Computed values

compound; system; theory; remark; result
the aqueous equilibrium [Ni(H2O)6]²⁺ + C6H5O7³⁻ ⇌ [Ni(C6H5O7)(H2O)3]⁻ + 3 H2O; ligand, in any protonation state: citrate; LC-ωPBE-D3(BJ)/SMD//B3LYP-D4 with no outer waters; "the same calculation in ωB97M-V/SMD missed its lab check; the method's mean absolute error on like measurements is 8.8 log units"; binding constant expressed as log10 K at 25 °C 23.7
the gas-phase ion-pair formation e⁻ + Ir(Me-amd)(cod) → Ir(Me-amd)⁻ (rearranged) + cod⁺ + e⁻; Me-amd: N,N'-dimethylacetamidinato, cod: 1,5-cyclooctadiene; B2GP-PLYP-D3(BJ)//ωB97X-D3(BJ); "not checked against measurements; includes a large, rough spin-orbit shift; spin-contaminated"; thermodynamic threshold energy at 0 K 13.20 eV